Calculated properties

When a H interstitial defect (H(i)) in Cu2Li2SiTe3Se (Pmn2_1, No. 31) is calculated with the study of a defect (r²SCAN, against HSE06's band edges), the defect formation energy at mid-gap under the most favorable growth conditions is 1.41 eV.

We ran r²SCAN+rVV10 on ordered BaHf0.5Ti0.5S3 (P3m1, No. 156) and found that its atomic volume is 23.9 Å3/atom.

When BaLa5AlO2Te (P4/mmm) is calculated with r²SCAN+rVV10, the surface energy of the most stable facet and termination is 0.30 J/m2.

When the (010) surface plane of GaScGe (Cmcm, No. 63) is calculated with DFT-r2SCAN, the surface energy γ is 0.79 J/m2.

When Zn30OTe24S5 (C2, No. 5) is calculated with HSEsol, the magnetic moment per atom is 0.00 μ_B/atom.

When AlBeCdCuTe4 (I-4, No. 82) is calculated with r²SCAN+rVV10, the magnetic moment per atom is 0.00 μ_B/atom.

When Be4BO4N (R3m, No. 160) is calculated with HSE06+D3, the magnetic moment per atom is 0.00 μ_B/atom.

We ran DFT-r2SCAN on a H interstitial defect (H(i)) in Al3Co5 (P4/mmm, No. 123) (remark: in a cell of 16 atoms) and found that its Eb of one added H atom is -0.52 eV and its lattice volume expansion due to a single hydrogen interstitial is 1.6 Å^3.

We ran GW (G0W0@HSE06) on In2TeSe2 (R3m) (start: HSE06) and found that its computed bandgap is 0.59 eV.

We ran DFT-r2SCAN on Ni2TmSi2 (I4/mmm, No. 139) and found that its density ρ is 7.90 g/cm^3, its energy relative to competing phases is -57 meV atom⁻¹ and its DOS at the Fermi level is 0.59 per eV per atom.

We ran DFT-r2SCAN on the (203) surface of ScAg3Hg2 (P4/mmm) and found that its surface energy γ is 0.97 J/m2.

When ordered Zn2In1.5Al1.5SbN6 (P1, No. 1) is calculated with r²SCAN+rVV10, the magnetic moment per atom is 0.00 μ_B/atom.